* a-InGaZnO$_4$ obtained at a quenching rate of 3 K ps⁻¹, Zn atom (neighbours O at 1.93, 1.98 and 1.99 Å; nearest metal Ga at 2.99 Å; 2.12 Å from the defect) at an O vacancy (charge +1; the missing O was bonded to 1 In, 1 Ga and 2 Zn; nearest metals Ga at 1.8 Å, Zn at 2.1 Å, Zn at 2.5 Å, In at 2.6 Å and Ga at 3.5 Å): LAK on r2SCAN geometries (remark: a learned potential made the glass; it may ionize in a larger cell; this form is never the stable one in HSE06) s-projected atomic spin population (PAW sphere) 0.037 electrons, atomic p spin population (PAW sphere) 0.038 electrons, d-projected spin population within the atomic PAW sphere 0.010 electrons